First-principles data

## CsTl$_{2}$BiI$_{6}$ (space group R3)
r2SCAN+rVV10 results
calculated smallest direct gap: 2.59 eV
calculated band gap with SOC: 1.49 eV

## SrTcO$_{4}$I (space group C2/m)
hybrid DFT (HSE06) results
calculated smallest direct gap: 2.15 eV
calculated band gap with SOC: 1.91 eV
calculated lowest direct energy gap with spin–orbit effects: 1.99 eV

## CaInF$_{5}$ (space group C2/c)
hybrid DFT (HSE06) results
calculated smallest direct gap: 7.39 eV
calculated band gap with SOC: 7.37 eV

## Sm2ReO5 (space group P4/n)
hybrid DFT (HSE06) results
remark: 4f levels left out
calculated smallest direct gap: 2.02 eV
calculated band gap with SOC: 1.88 eV
calculated lowest direct energy gap with spin–orbit effects: 1.88 eV

## PbZnF$_{6}$ (space group R$\bar{3}$)
hybrid DFT (HSE06) results
calculated smallest direct gap: 4.09 eV
calculated band gap with SOC: 4.10 eV
calculated lowest direct energy gap with spin–orbit effects: 4.10 eV

## MgGaBi (space group F$\bar{4}$3m)
hybrid DFT (HSE06) results
calculated smallest direct gap: 0.53 eV
calculated band gap with SOC: 0.00 eV

## Rb$_{2}$MgHf$_{2}$Se$_{6}$ (space group C2/m)
hybrid DFT (HSE06) results
calculated smallest direct gap: 2.65 eV
calculated band gap with SOC: 1.97 eV
calculated lowest direct energy gap with spin–orbit effects: 2.53 eV

## Cs$_{2}$PbZnBr$_{6}$ (space group Fm$\bar{3}$m)
hybrid DFT (HSE06) results
calculated smallest direct gap: 3.43 eV
calculated band gap with SOC: 2.37 eV
calculated lowest direct energy gap with spin–orbit effects: 3.18 eV